First-principles data

Crystal  Space group  Case  Method  Remark  Result
cubic gold  #225  nickel on the gold sublattice at the γus configuration for (111) slip by 1/6[11-2]  PBEsol on r2SCAN geometries  not checked against measurements  ΔE_seg (site adjacent to the fault plane, nearest position, negative = segregation favored) 0.094 eV; ΔE_seg (most favorable site near the fault, negative = segregation favored) 0.006 eV
cubic molybdenum  #229  interstitial B atom at a coherent twin interface on the (112) plane  PBEsol on r2SCAN geometries  not checked against measurements; may not be converged with the cell's size  E_seg at the most favorable fault site, negative for attraction to the fault -1.300 eV
Al in place of one Si atom 0.6 Å below the Ni-terminated δ-Ni2Si(100) surface  -  axes b < a < c  rev-vdW-DF2  this method missed its lab check on pure metals  energy of the impurity at this site relative to the same kind of site 3.5 Å deep (negative means more stable here) 0.21 eV
Pt in place of one Si atom 3.0 Å below the Co/Si-terminated CoSi(100) surface  -  -  BEEF-vdW on rescaled rev-vdW-DF2 geometries  the same calculation in rev-vdW-DF2 missed its lab check on pure metals  energy of the impurity at this site relative to the same kind of site 4.4 Å deep (negative means more stable here) -0.08 eV
Re  P63/mmc  In on Re's site at the I2 stacking fault on (0001)  r2SCAN  not checked against measurements; the reference site may not be converged  ΔE_seg (site adjacent to the fault plane, nearest position, negative = segregation favored) -0.086 eV; ΔE_seg (most favorable site near the fault, negative = segregation favored) -0.087 eV
cubic elemental silver  #225  scandium on the silver sublattice at the γus configuration for (111) slip by 1/6[11-2]  r2SCAN  not checked against measurements  ΔE_seg (site adjacent to the fault plane, nearest position, negative = segregation favored) -0.006 eV; Δγ per 1% of sites (dilute random solution estimate) 0.2 mJ/m²
cubic ruthenium metal  #225  substitutional Zn solute on the Ru site at a coherent (111) twin boundary  PBEsol on r2SCAN geometries  not checked against measurements; the reference site may not be converged  ΔE_seg (site adjacent to the fault plane, nearest position, negative = segregation favored) 0.122 eV; ΔE_seg (most favorable site near the fault, negative = segregation favored) -0.086 eV
InSb  F-43m  C on Sb's site at the intrinsic stacking fault on (111), charge -1  r2SCAN (VASP)  not checked against measurements; the reference site may not be converged; uncertain by about 0.005 eV from the potential step across the fault  dopant segregation energy at the site closest to the fault plane, taken from the side of the polar fault with the lower dopant energy, negative values meaning segregation is favored 0.061 eV; dopant segregation energy at the most favorable site near the fault, taken from the side of the polar fault with the lower dopant energy, negative values meaning segregation is favored 0.025 eV
cubic copper  #225  S_Cu at the (111) intrinsic stacking fault  PBEsol on r2SCAN geometries  not checked against measurements  ΔE_seg (site adjacent to the fault plane, nearest position, negative = segregation favored) -0.146 eV
cubic indium(III) phosphide  #216  Cu occupying an interstitial site at an APB on the (110) plane, after sliding sideways from the ideal structure, charge +1  PBEsol on r2SCAN geometries  not checked against measurements; the reference site may not be converged  E_seg at the most favorable fault site, negative for attraction to the fault -0.010 eV; ΔE_seg (most favorable site near the fault, negative = segregation favored) -0.003 eV
cubic germanium  #227  As_Ge at the (111) intrinsic stacking fault, charge 0, with its carrier, as in a heavily doped crystal  HSE06 on r2SCAN geometries (VASP)  not checked against measurements; the cell has little or no gap  ΔE_seg (site adjacent to the fault plane, nearest position, negative = segregation favored) -0.053 eV
Sc-terminated ScSi(010) with one Si atom 0.4 Å below the surface replaced by Cu  -  axes c < a < b  RPBE on rescaled rev-vdW-DF2 geometries  the same calculation in rev-vdW-DF2 missed its lab check on pure metals; reference state: run without spin, though it may be magnetic  energy of the impurity at this site relative to the same kind of site 5.4 Å deep (negative means more stable here) -0.18 eV
cubic zinc(II) selenide  #216  Mg_Zn at the (111) intrinsic stacking fault, charge 0  r2SCAN  not checked against measurements  ΔE_seg (site adjacent to the fault plane, nearest position, negative = segregation favored) -0.025 eV; Δγ per 1% of sites (dilute random solution estimate) -0.5 mJ/m²
cubic niobium metal  #229  sulfur on the niobium sublattice at the γus configuration for (110) slip by 1/2[1-11]  PBEsol on r2SCAN geometries  not checked against measurements; a lower structure may be missing  ΔE_seg (site adjacent to the fault plane, nearest position, negative = segregation favored) -0.621 eV
Ti in place of one Si atom 2.7 Å below the Si-terminated IrSi(011) surface  -  axes b < a < c  rev-vdW-DF2  this method missed its lab check on pure metals; reference state: a whole plane shifted sideways, so it may depend on the slab's size  energy of the impurity at this site relative to the same kind of site 4.5 Å deep (negative means more stable here) -0.38 eV
Rh  Fm-3m  Li on Rh's site at the top of the slip by 1/6[11-2] on (111)  r2SCAN  not checked against measurements  ΔE_seg (site adjacent to the fault plane, nearest position, negative = segregation favored) -0.104 eV; Δγ per 1% of sites (dilute random solution estimate) -6.7 mJ/m²
molybdenum substituted for one silicon atom 2.6 Å beneath the silicon-terminated (011) surface of RhSi with the MnP-type structure  -  axes b < a < c  rev-vdW-DF2  this method missed its lab check on pure metals; reference state: a whole plane shifted sideways, so it may depend on the slab's size  energy of the impurity at this site relative to the same kind of site 4.2 Å deep (negative means more stable here) -0.49 eV
Al-terminated Al3Ti(110) with one Ti atom 1.3 Å below the surface replaced by Hf  -  -  RPBE on rescaled rev-vdW-DF2 geometries  the same calculation in rev-vdW-DF2 missed its lab check on pure metals; reference state: run without spin, though it may be magnetic  energy of the impurity at this site relative to the same kind of site 4.0 Å deep (negative means more stable here) -0.02 eV
I substituting for one Mo atom at a depth of 3.1 Å in Si-terminated tetragonal MoSi2(112)  -  -  BEEF-vdW on rescaled rev-vdW-DF2 geometries  the same calculation in rev-vdW-DF2 missed its lab check on pure metals; metastable, as a structure with a displaced host atom lies over 1 eV lower; reference state: metastable, as a structure with a displaced host atom lies lower  energy of the impurity at this site relative to the same kind of site 5.0 Å deep (negative means more stable here) -0.94 eV
hexagonal silicon carbide  #186  S substituting for C at the (0001) single Shockley-type stacking fault, (3,1) in Zhdanov notation,, 4H polytype, Zhdanov numbers counted towards the Si face, charge 0  PBEsol on rescaled r2SCAN geometries (VASP)  not checked against measurements; a lower structure may be missing  segregation energy at the site closest to the fault plane (relative to the bulk hexagonal site, negative if bound) -0.367 eV; segregation energy E_seg for the most favorable site near the fault (referenced to the hexagonal site in the bulk, negative values indicate attraction) -0.533 eV
hexagonal cadmium sulphide  #186  (0001) intrinsic stacking fault of type I2 with an Na interstitial, charge +1  PBEsol on r2SCAN geometries  not checked against measurements  minimum segregation energy over sites in the planar fault, for the side of the polar fault on which the defect has the lower energy, negative if bound to the fault 0.359 eV; dopant segregation energy at the most favorable site near the fault, taken from the side of the polar fault with the lower dopant energy, negative values meaning segregation is favored 0.007 eV
cubic aluminum nitride  #216  He interstitial at the (111) intrinsic stacking fault, charge 0  PBEsol on rescaled r2SCAN geometries (VASP)  not checked against measurements  E_seg at the most favorable fault site, negative for attraction to the fault -0.321 eV
cubic tantalum metal  #229  substitutional Li solute on the Ta site at a coherent (112) twin boundary, after sliding sideways from the ideal structure  r2SCAN  not checked against measurements; the reference site may not be converged  ΔE_seg (site adjacent to the fault plane, nearest position, negative = segregation favored) -0.066 eV; ΔE_seg (most favorable site near the fault, negative = segregation favored) -0.184 eV
hexagonal gallium(III) nitride  #186  Se replacing N at the I1 fault, (0001) plane,, charge +1  PBEsol on r2SCAN geometries  not checked against measurements  dopant segregation energy at the site closest to the fault plane, taken from the side of the polar fault with the lower dopant energy, negative values meaning segregation is favored 0.028 eV; dopant segregation energy at the most favorable site near the fault, taken from the side of the polar fault with the lower dopant energy, negative values meaning segregation is favored -0.020 eV